Computed values

crystal	space group	system	method	remark	result
Hf2Ta3Mo3C8	#1	neutral antisite molybdenum on the tantalum sublattice (MoTa) (site 2 of 3), supercell of 32 atoms	BEEF-vdW	doubtful: the cells may differ in a second way, such as a distortion that only some of them made, so their differences needn't come from the stated change	average DOS within approximately ±0.4 eV of the Fermi level 0.310 states/eV per atom
Au5AgSb	#123	-	r2SCAN+rVV10	-	average DOS within approximately ±0.4 eV of the Fermi level 0.345 states/eV per atom
Sn3SiGe4	Amm2	neutral Sn vacancy (next to 2 Ge, 1 Si and 1 Sn), 32-atom cell	GGA-PBEsol	doubtful: a label or description may not fit the structure that was computed	average DOS within approximately ±0.4 eV of the Fermi level 0.252 states/eV per atom
HfNiAl5	P4/mmm	-	HSE06	-	average DOS within approximately ±0.4 eV of the Fermi level 0.298 states/eV per atom
Tl2InTiCl6	#148	-	rev-vdW-DF2+SOC	-	average DOS within approximately ±0.4 eV of the Fermi level 0.410 states/eV per atom; maximum site-projected spin moment 0.849 Bohr magnetons; maximum absolute local orbital moment 0.033 Bohr magnetons
ZrTa2	#227	neutral zirconium vacancy (VZr), supercell of 24 atoms	r²SCAN	-	average DOS within approximately ±0.4 eV of the Fermi level 1.287 states/eV per atom
TiCu2Al	Fm-3m	-	r2SCAN-L	-	average DOS within approximately ±0.4 eV of the Fermi level 0.443 states/eV per atom
NbWTe4	#164	substitutional indium impurity at the tungsten site (InW), 1 of 6 replaced	r2SCAN+rVV10	-	average DOS within approximately ±0.4 eV of the Fermi level 0.635 states/eV per atom
Sc3Ni8In	#156	neutral scandium vacancy (VSc) (next to 12 Ni and 4 Sc), supercell of 36 atoms	GGA-PBEsol	-	average DOS within approximately ±0.4 eV of the Fermi level 0.936 states/eV per atom
La2Ru2Zn	#12	neutral antisite lanthanum on the ruthenium sublattice (LaRu), supercell of 30 atoms	r²SCAN	-	average DOS within approximately ±0.4 eV of the Fermi level 0.683 states/eV per atom
V3Rh	Pm-3n	-	r²SCAN	-	average DOS within approximately ±0.4 eV of the Fermi level 0.866 states/eV per atom
Au3In3Sb	#148	substitutional cadmium impurity at the indium site (CdIn), 1 of 12 replaced	HSE12s	doubtful	average DOS within approximately ±0.4 eV of the Fermi level 0.301 states/eV per atom